DFT results

When Si3Ge (P-4m2) with V on 6.25% of the Ge sites (7.5×10²⁰ cm⁻³) (ordered alloy, periodic array of neutral dopants, at the undoped r2SCAN lattice, no spin-orbit coupling) is calculated with HSE06 on r²SCAN geometries (remark: not checked against measurements), the centroid of the second-lowest minority-spin V d band in the conduction band, measured from the valence band maximum is 1.98 eV, the minimum of the second-lowest minority-spin V d-derived conduction-band level relative to the valence band maximum is 1.62 eV, the upper edge of the second-lowest minority-spin V d level in the conduction band relative to the VBM is 2.21 eV, the occupied fraction of the second-lowest minority-spin V d-like level in the CB is 0.0 % and the fraction on V of the second-lowest minority-spin V d level in the conduction band is 43 %.